{"compound": "tetragonal BeSr2Ge2O7", "space_group": "P-42_1m, #113", "method": "DFT-r2SCAN", "cell volume per atom [Å^3/atom]": 13.4}
{"compound": "orthorhombic CdP2H6I2", "space_group": "Cmc2_1, #36", "method": "r²SCAN+rVV10", "cell volume per atom [Å^3/atom]": 20.3}
{"compound": "rhombohedral lanthanum mononitride", "space_group": "R3m, #160", "method": "DFT-r2SCAN", "density ρ [g/cm³]": 6.77, "decomposition energy (negative if stable) [meV atom⁻¹]": -199, "cohesive energy [eV per atom]": 5.89, "experimental value": "LaN (Fm-3m): cohesive energy 1205 kJ/mol (heats of formation); LaN (cubic, Fm-3m): density 6.73 g/cm³ (298 K)"}
{"compound": "orthorhombic IrNdGe2", "space_group": "Immm, #71", "method": "DFT-r2SCAN", "heat of formation [eV per atom]": -0.87}
{"compound": "tetragonal RhBaGe3", "space_group": "I4mm, #107", "method": "DFT-r2SCAN", "heat of formation [eV per atom]": -0.59}
{"compound": "cubic AgIrLa2", "space_group": "Fm-3m, #225", "method": "DFT-PBE", "net magnetization [μB/atom]": 0.00}
{"compound": "WS2 grown at 1100 °C (anion share 0.6) with Nb at a doping level of 10^17.6 cm⁻³", "method": "VASP (PBEsol with hybrid band edges)", "remark": "in holes, at the solubility limit", "log₁₀ of the upper limit on doping in cm⁻³": 19.96}
{"compound": "Si: silicon with 1 C and 1 Si added, in charge state +2, structure 5398b2", "method": "Our DFT code (PBEsol)", "energy relative to the initial configuration [eV]": 0.68}
{"compound": "orthorhombic platinum digermanide", "space_group": "Pnnm, #58", "method": "DFT-r2SCAN", "heat of formation [eV per atom]": -0.32}
{"compound": "SiC: 4H-SiC with 3 O added, structure acf5cb", "method": "DFT-r2SCAN", "energy relative to the initial configuration [eV]": -1.44}
{"compound": "HfN on 2.1 nm HfO2 and 0.5 nm SiO2, oxygen plane with 2 C and 1 N, contact plane with 1 Ti", "method": "Our DFT code (LDA)", "Vth [V]": 0.129, "decimal logarithm of the gate-oxide leakage current density [A/cm²]": -3.29, "channel charge per unit area [10¹²/cm²]": 10.1, "effective workfunction [eV]": 4.33, "W_sep [J m-2]": 9.15}
{"compound": "orthorhombic ScYGe2", "space_group": "Pmmn, #59", "method": "DFT-r2SCAN", "heat of formation [eV per atom]": -0.91}
{"compound": "tetragonal SnCd2S4", "space_group": "I-42m, #121", "method": "HSE06+D3", "calculated minimum direct band gap [eV]": 2.70, "density ρ [g/cm³]": 4.43, "decomposition energy (negative if stable) [meV atom⁻¹]": 50}
{"compound": "monoclinic GaInO2Cl2", "space_group": "P2/c, #13", "method": "r²SCAN+rVV10", "average electron effective mass [m_0]": 0.36}
{"compound": "cubic PdSbSe", "space_group": "P2_13, #198", "system": "(100) slab", "method": "r²SCAN+rVV10", "surface energy [J m-2]": 0.68}
{"compound": "rhombohedral AlBiO3", "space_group": "R3c, #161", "method": "DFT-r2SCAN", "cell volume per atom [Å^3/atom]": 11.1}
{"compound": "LiBiO3", "space_group": "C2/m", "method": "r²SCAN+rVV10", "cell volume per atom [Å^3/atom]": 12.7}
{"compound": "cubic IrSbTe", "space_group": "P2_13, #198", "method": "r²SCAN+D4", "heat of formation [eV per atom]": -0.49}
{"compound": "Sb-doped Ag (dilute limit, 280 °C)", "method": "DFT-PBEsol", "solute relaxation volume (ΔV_rel) [Å^3]": 6.74, "hopping attempt frequency [THz]": 2.10}
{"compound": "tetragonal GaPrGe", "space_group": "I4_1md, #109", "system": "(112) slab", "method": "DFT-r2SCAN", "surface energy [J m-2]": 0.81}
{"compound": "cubic TaICl", "space_group": "F-43m, #216", "method": "HSE06+D3", "heat of formation [eV per atom]": -0.71}
{"compound": "hexagonal CuTi2N", "space_group": "P6_3/mmc, #194", "method": "DFT-r2SCAN", "heat of formation [eV per atom]": -0.99}
{"compound": "vacancy (CN = 4 site) neighboring Ti and Mg (Y2O3 host, Δμ(O) = −2 eV)", "method": "DFT-HSE06", "thermal trap depth of the first electron [eV]": 2.21, "effective correlation energy U [eV]": 0.495, "binding energy (BE) [eV]": 2.01}
{"compound": "SiO2: α-quartz with 2 C and 1 N added, and 2 O removed, in charge state +1, structure a2662a", "method": "Our DFT code (PBEsol)", "energy relative to the initial configuration [eV]": -6.15}